Calculated properties

compound & symmetry & method & near-Fermi-level density of states (DOS, window half-width ≈ 0.2 eV) [states/eV per atom] \\
\hline
TiTa2W2Mo4 & No. 12 & vdW-DF & 0.547 \\